Calculated properties

Within DFT-HSE06, Si₁₀C₉ [C222] is found to have a computed bandgap energy of 1.6 eV.
BaPdSi₃ [I4mm] was studied in Meep, on r2SCAN, where its wire grid polarizer contrast ratio at 365 nm equals 30.6 dB and its wire grid polarizer transmission (365 nm) equals 66 %.
Within r2SCAN, for the best-conducting or the mean polarisation, FeAlGe [I4mm] (remark: above a zero of ε1 at 0.72 eV that is too damped to count) is found to have an energy of the lowest-lying plasmon mode for the most conducting or the mean polarization of 19.49 eV.
Within DFT-HSE06, LiTaO₂ [P6₃/mmc] is found to have a computed smallest valence-to-conduction band separation at the same k-point of 2.71 eV and a computed SOC-corrected band gap of 2.47 eV.
Zn₃WN₄ [P4̄3m] was studied in DFT-r2SCAN, where its crystal density equals 7.47 g/cm³, its energy above the lowest-energy combination of other phases equals 28 meV/atom and its atomisation energy per atom equals 4.33 eV per atom.
PdO₂ (palladium dioxide) [Pnma] (wavelength: 248) was studied in DFT-HSE06, where its 248 nm refractive index calculated with the HSE06 hybrid functional equals 2.98 and its double refraction at 248 nm calculated from HSE06 hybrid-functional bands equals 0.925.
ZrNb₂C₃ [P4/nmm] (spin-orbit: if heavy) was studied in linear response in r2SCAN, where its dimensionless e-ph coupling constant equals 1.07.
Within harmonic phonons (r2SCAN+U, with PBEsol+U's Born charges), CuNi₃O₄ [Cmmm] is found to have a lowest optical phonon frequency at Γ from r2SCAN+U (negative if imaginary) of 159 cm⁻¹, a max. phonon frequency at q = 0 (r2SCAN+U, without NAC) of 541 cm⁻¹, a min ω_ph(q) over cell-doubling q (r2SCAN+U, < 0 if imaginary) of 109 cm⁻¹, a wavenumber of the largest imaginary mode at the r²SCAN+U level (written as negative, 0 if absent) of 0 cm⁻¹, a highest r2SCAN+U phonon frequency of 562 cm⁻¹ and an average vibrational frequency from r2SCAN with a Hubbard U correction of 315 cm⁻¹.